Calculations on Si: silicon with 2 C and 1 O added, and 2 Si removed, structure 9d511c with PBEsol yield an energy relative to the starting structure of -1.92 eV.